Simulation summary

Compound & Space group & Functional & Remark & Result \\
\hline
BeB4C2N2 & Pnma & DFT-r2SCAN & - & volume 8.1 Å³ per atom \\
CaYNiFeO6 & Pc & r²SCAN+U & - & energy above competing phases 4 meV/atom \\
Ti-Mo-Ga compound TiMo4Ga2 & No. 166 & DFT-r2SCAN & - & formation energy 0.02 eV per atom \\
GeSiO4 & No. 113 & DFT-r2SCAN & - & calculated band gap 3.98 eV \\
Mg2(SO4)S & No. 122 & r²SCAN+rVV10 & - & net magnetic moment 0.00 μB per atom \\
W-Pb compound W3Pb & No. 11 & DFT-r2SCAN & - & volume 19.5 Å³ per atom \\
nickel molybdenum nitride (NiMo2N3) & No. 194 & DFT-r2SCAN & - & bulk modulus 298 GPa \\
scandium chromium sulfide (Sc2Cr3S12) & No. 12 & DFT-HSE06 & - & calculated least direct gap 0.98 eV \\
Ca4ScO4N & No. 139 & r²SCANh & - & volume 13.2 Å³ per atom \\
Fe6Be7 & R-3m & DFT-r2SCAN & - & largest atomic moment 2.78 μB; magnetisation 1.36 T; size of the spin polarisation at Fermi level 13 %; lead of parallel spins over the best other order 105 meV per magnetic atom \\
BaCuGaP2 & Imma & DFT-HSE06 & - & volume 20.8 Å³ per atom \\
Sc3MgSi & P4/nmm & DFT-r2SCAN & the magnetic order is undecided & largest atomic moment 0.17 μB; magnetisation 0.00 T; size of the spin polarisation at Fermi level 0.00 %; lead of parallel spins over the best other order -1 meV per magnetic atom \\
yttrium scandium hafnium selenide (YScHfSe5) & No. 12 & r²SCAN+rVV10 & - & net magnetic moment 0.00 μB per atom \\
vanadium palladium antimonide (V3PdSb3) & No. 5 & r²SCAN+rVV10 & - & density 7.96 g/cm³; energy above competing phases 116 meV/atom; cohesive energy 4.16 eV/atom; states at Fermi level 0.45 per eV per atom \\
Fe2(SO4)2(OH)2·7H2O & No. 1 & r²SCAN+U+rVV10 & - & formation energy -1.27 eV per atom \\
Sc5Si2Bi2 & No. 64 & r²SCAN+rVV10 & - & net magnetic moment 0.00 μB per atom \\
potassium cobalt oxide (K2CoO3) & No. 64 & DFT-r2SCAN & - & shear modulus 20 GPa; Young's modulus 51 GPa \\
copper tin oxide (Cu2Sn2O5) & No. 2 & r²SCAN+rVV10 & - & calculated band gap 0.43 eV \\
Co-Ni-Pd compound Co4Ni3Pd & No. 123 & DFT-r2SCAN & - & largest atomic moment 2.05 μB; magnetisation 1.32 T; size of the spin polarisation at Fermi level 57 %; lead of parallel spins over the best other order 55 meV per magnetic atom \\
InVO4-V & - & DFT-HSE06 & - & calculated least direct gap 3.04 eV \\
Fe5SiB2 & No. 140 & DFT-r2SCAN & - & magnetisation μ0M in r2SCAN 1.67 T \\
tungsten silicide (W2Si) & No. 70 & DFT-r2SCAN & - & bulk modulus 300 GPa \\
Ba2CuSbO6 & Fm-3m & r²SCAN+U & - & formation energy -2.06 eV per atom \\
BeInAl2SiN5 & No. 4 & DFT-HSE06 & - & net magnetic moment 0.00 μB per atom \\